## Ag3 cluster on Ir(111), most favorable stacked or standing-up configuration
r2SCAN+rVV10 results
min. d(Ag–Ag), intracluster: 2.66 angstrom
shortest distance to a surface Ir atom: 2.74 angstrom
overall charge state of the cluster from Bader charge analysis: 0.32 e
cluster net spin magnetic moment from Hirshfeld analysis: 0.0 μB
adhesion energy of the cluster to the support, without cluster relaxation energy (positive = attractive): 5.07 eV

## supported Ag_3 cluster on bare β-phase Si3N4(0001), most stable of the structures adsorbed flat
r2SCAN+rVV10 results
remark: the surface is metastable, as it has a lower form; the flat form isn't level
min. d(Ag–Ag), intracluster: 2.80 angstrom
shortest distance to a surface N atom: 2.26 angstrom
overall charge state of the cluster from Bader charge analysis: 0.73 e
cluster net spin magnetic moment from Hirshfeld analysis: 0.3 μB
adhesion energy of the cluster to the support, without cluster relaxation energy (positive = attractive): 5.88 eV

## supported Ag_4 cluster on θ-TaN(0001) terminated by a complete NH layer at the next N positions, most stable of the structures adsorbed flat
DFT (PBEsol) results
remark: an idealized termination
min. d(Ag–Ag), intracluster: 2.62 angstrom
shortest distance to a surface H atom: 2.52 angstrom
overall charge state of the cluster from Bader charge analysis: -0.11 e
cluster net spin magnetic moment from Hirshfeld analysis: 0.0 μB
adhesion energy of the cluster to the support, without cluster relaxation energy (positive = attractive): 0.68 eV

## Ag_5 cluster on the clean InP(110) surface, most favorable stacked or standing-up configuration
r2SCAN+rVV10 results
min. d(Ag–Ag), intracluster: 2.66 angstrom
shortest distance to a surface P atom: 2.39 angstrom
overall charge state of the cluster from Bader charge analysis: 0.13 e
cluster net spin magnetic moment from Hirshfeld analysis: 0.4 μB
adhesion energy of the cluster to the support, without cluster relaxation energy (positive = attractive): 5.49 eV